Computed values

| Compound | System | Theory | Remark | Molecular adsorption energy (negative if bound) [eV] |
|---|---|---|---|---|
| α-cristobalite SiO$_2$(101) surface with a single-silanol density of 4.9 nm⁻² | aniline adsorbed, lateral cell area: 1.63 nm² | optB88-vdW//r²SCAN+rVV10 | not checked against measurements | -0.93 |
| bare TiN(100) | (benzene)(1,3-cyclohexadiene)ruthenium adsorbed on a full inhibitor layer of butanethiol (bound by BuSH → C4H9S* + ½ H2; 5.6 per nm²), less one molecule per cell,, 1.78 nm² cell | r²SCAN+rVV10 | not checked against measurements; the reference layer relaxed to a lower form | -0.62 |
| amorphous HfO$_2$ surface bearing 6.7 OH groups per nm² | tetrakis(tert-butoxo)hafnium adsorbed on a full inhibitor layer of (dimethylamino)trimethylsilane (bound by SiMe3(NMe2) + H* → SiC3H9* + C2H7N; 2.5 per nm²), less one molecule per cell,, lateral cell area: 1.19 nm² | ωB97M-V//r²SCAN+rVV10 | not checked against measurements; crowded by its periodic images; one patch of a glass that a learned potential made | -1.43 |
| a-Si$_3$N$_4$ with 4.3 NH$_2$/nm² and 4.3 NH/nm² | tricarbonyl(trimethylenemethane)ruthenium adsorbed on a full inhibitor layer of benzoic acid (bound by PhCOOH + NH2* → C7H5O2* + NH3; 4.3 per nm²), less one molecule per cell,, lateral cell area: 1.16 nm² | HSE06-D3(BJ)//r²SCAN+rVV10 | not checked against measurements; one patch of a glass that a learned potential made; the slab has a lower form | -0.61 |